Relaxed structures from a DFT study of a vacancy of O next to a vacancy of Zn in ZnO (P63mc)

They can include metastable forms and reference structures, such as a clean host or a free molecule. Learned potentials proposed many of the starting structures, and made any amorphous part.

A periodic cell (69 O and 69 Zn atoms), relaxed in HSE06:
138
Lattice="0 11.2078 -5.2115 8.0885 -8.4059 -5.2115 -8.0885 -8.4059 -5.2115" pbc="T T T"
O 0.002 -9.335 -13.657
O 0.021 -3.74 -13.426
Zn -1.589 -4.657 -13.079
Zn -3.22 -1.872 -13.057
Zn 0.009 -1.887 -13.075
Zn -0.026 -7.481 -12.975
Zn 1.6 -4.659 -13.023
Zn 3.223 -1.832 -12.977
O 0.03 -12.94 -11.094
O -3.228 -1.86 -11.066
O -4.862 0.95 -11.064
O -1.623 -10.266 -11.028
O 1.65 -10.244 -11.048
O -3.23 -7.479 -11.035
O 0.011 -7.484 -11.016
O 3.244 -7.469 -11.037
O -1.637 -4.691 -11.038
O 1.656 -4.698 -11.024
O 3.234 -1.88 -11.018
O 0.015 -1.834 -11.034
O 1.634 0.943 -11.026
O 4.847 0.897 -11.034
O -1.624 0.959 -11.045
Zn 0.005 -3.735 -10.524
Zn -1.603 -0.928 -10.453
Zn -1.571 -12.197 -10.421
Zn 1.581 -12.138 -10.403
Zn 0.009 -9.37 -10.412
Zn -1.606 -6.537 -10.419
Zn 1.627 -6.546 -10.392
Zn -3.222 -3.733 -10.448
Zn 3.239 -3.748 -10.396
Zn -4.833 -0.974 -10.441
Zn 1.62 -0.925 -10.402
Zn 4.849 -0.944 -10.395
Zn -3.233 1.87 -10.42
Zn 0.015 1.863 -10.421
Zn 3.26 1.88 -10.409
Zn 6.458 1.902 -10.402
Zn -6.506 1.469 -10.276
O -6.473 -3.727 -8.482
O -3.242 -3.726 -8.459
O 0.002 -3.739 -8.493
O 6.468 -3.731 -8.459
O -4.866 -0.921 -8.469
O -1.626 -0.93 -8.467
O -3.247 1.872 -8.454
O -1.641 4.672 -8.482
O 1.609 4.684 -8.456
O -1.619 -12.124 -8.431
O 1.64 -12.116 -8.426
O -3.243 -9.331 -8.43
O 0.01 -9.339 -8.43
O 3.252 -9.328 -8.422
O -4.854 -6.522 -8.446
O -1.617 -6.54 -8.429
O 1.632 -6.543 -8.418
O 4.859 -6.526 -8.45
O 3.244 -3.737 -8.423
O 1.624 -0.923 -8.409
O 4.864 -0.945 -8.422
O 6.474 1.844 -8.424
O -6.461 1.853 -8.428
O 0.005 1.871 -8.433
O 3.233 1.864 -8.414
O -4.837 4.675 -8.428
O 4.848 4.672 -8.439
Zn -1.611 -4.653 -7.858
Zn -0.01 -1.883 -7.866
Zn -1.622 0.928 -7.851
Zn -0.007 3.755 -7.858
Zn -4.849 -10.279 -7.844
Zn -1.608 -10.273 -7.822
Zn 1.633 -10.261 -7.795
Zn 4.868 -10.259 -7.792
Zn -3.231 -7.469 -7.841
Zn 0.014 -7.474 -7.823
Zn 3.266 -7.46 -7.78
Zn 1.611 -4.663 -7.836
Zn 4.87 -4.672 -7.795
Zn -4.869 -4.632 -7.843
Zn -6.475 -1.878 -7.803
Zn -3.243 -1.857 -7.844
Zn 3.246 -1.875 -7.812
Zn 6.481 -1.888 -7.782
Zn -4.829 0.92 -7.775
Zn 1.619 0.94 -7.792
Zn 4.86 0.926 -7.812
Zn -3.218 3.718 -7.784
Zn 3.238 3.752 -7.846
Zn -1.634 6.538 -7.837
Zn 1.608 6.546 -7.834
O 6.383 -7.563 -5.883
O -3.259 -7.467 -5.85
O -1.638 -4.666 -5.862
O -4.84 -4.627 -5.86
O -0.02 -1.875 -5.872
O -3.235 -1.832 -5.868
O -1.637 0.943 -5.879
O -0.01 3.771 -5.884
O 3.226 3.76 -5.855
O -1.642 6.523 -5.863
O 1.607 6.564 -5.852
O -0.024 9.306 -5.856
O 0.007 -7.477 -5.838
O 3.235 -7.465 -5.811
O 1.604 -4.659 -5.848
O 4.851 -4.665 -5.825
O 3.237 -1.875 -5.826
O 1.611 0.941 -5.767
O -3.231 3.732 -5.835
Zn 1.604 -0.985 -5.277
Zn -0.062 1.919 -5.291
Zn 3.278 1.908 -5.272
Zn -1.577 -6.53 -5.245
Zn 1.635 -6.528 -5.228
Zn 4.936 -6.547 -5.217
Zn 3.242 -3.757 -5.218
Zn -3.211 -3.662 -5.221
Zn -0.012 -3.739 -5.233
Zn -4.847 -0.923 -5.181
Zn -1.617 -0.912 -5.231
Zn 4.861 -0.946 -5.207
Zn -3.237 1.87 -5.19
Zn -1.626 4.67 -5.2
Zn 1.606 4.685 -5.232
Zn -0.047 7.415 -5.204
Zn -4.531 -6.3 -5.066
O -0.014 -3.737 -3.251
O -1.616 -0.935 -3.268
O -0.036 1.895 -3.3
O -3.247 -3.731 -3.248
O 3.228 -3.731 -3.231
O 1.605 -0.941 -3.239
Zn 1.582 0.954 -3.114
Zn -0.035 -1.873 -2.626
Zn -1.611 0.942 -2.55
Zn -0.003 3.736 -2.549
